We ran optB88-vdW+SOC on Co3PdNi2 (P2/m, No. 10) and found that its net spin moment is 1.12 μ_B/atom.
When As2Te5 (C2/m, No. 12) is calculated with LAK (remark: doubtful: it includes the strain energy of another functional's geometry), the heat of formation is 0.13 eV per atom.